First-principles data

rhombohedral MgPbSeTe (No. 160) was studied in PET-OMAD-S (machine-learned potential), where its volume equals 26.9 Å³ per atom.
Within HSE06, rhombohedral TiZnLu2O6 (No. 148) (remark: without LO-TO splitting) is found to have a highest zone-center phonon frequency of 728 cm⁻¹.